Simulation summary

Pb7MgSn24Te32 [R3m] was studied in HSEsol, where its volume equals 31.4 Å3/atom.